Simulation summary

Y$_8$PtIn$_2$ (C2/m) by r2SCAN -> density of states at the Fermi level 0.86 per eV per atom